First-principles data

Ru2Rh intermetallic (C2/c) by r²SCAN → ρ 12.46 g/cm³, ⟨dNN⟩ 2.644 Å, lattice parameter a 8.109 Å, lattice parameter b 4.685 Å, cell length c 5.069 Å, angle β between the conventional lattice vectors a and c 122.4 degrees
MnPt2Ga intermetallic (Fm-3m) by GGA-PBEsol → enthalpy of formation -0.43 eV/atom